* adsorbed CHC(O)CC(C)O on Mo(321): rev-vdW-DF2 shortest bond from adsorbate C to surface Mo 2.11 Å, shortest bond from adsorbate O to surface Mo 2.13 Å, longest C-C bond length within the adsorbate 1.47 Å, C-O bond length within the adsorbate 1.40 Å, C-H bond length within the adsorbate 1.11 Å
* layer-ordered wurtzite ZnO with Mg on 50% of cation sites, all in every second (0001) cation layer, stress-free, Zn24Mg24O48 cell, single domain: r²SCAN (remark: not checked against measurements) piezoelectric constant e33 1.49 C/m², piezoelectric constant e31 -0.60 C/m², piezoelectric constant e15 -0.44 C/m², piezoelectric constant e31,f of a clamped film -1.44 C/m²
* hydroxylated monoclinic ZrO₂ (1̄11) surface with a bridging OH density of 4.5 nm⁻², reaction O-H* + HfCp2Me2 → O-Hf(C5H5)2Me* + CH4 (HfCp2Me2 = bis(cyclopentadienyl)dimethylhafnium), 1.33 nm² cell, gas at 10 Pa: transition-state theory on optB88-vdW//r2SCAN+rVV10 (remark: r2SCAN+rVV10 missed its lab check on sticking probabilities; includes a rearrangement of the surface) Arrhenius activation energy of the reaction from the adsorbed state (250 °C) 0.36 eV, log10 of the rate constant of the reaction from the adsorbed state in s⁻¹ (250 °C) 8.5
* hexagonal BN, Na atom occupying a B lattice site, with the pure elements as reservoirs: r2SCAN+rVV10 with HSE06 band edges (remark: not converged with the cell's size; not checked against measurements) formation energy with Fermi level in mid gap 7.66 eV, most stable charge with Fermi level in mid gap 0.00 e